First-principles data

Crystal, Symmetry, System, Theory, E_surf [J/m^2]
Zr2IrP, P21/m, "(001) surface, 14.1 Å film", PET-OMat-S (machine-learned potential), 1.5
(110) Hf4Pd surface, #139, thickness t = 6.8 Å, MACE-MPA-0 (machine-learned potential), 1.7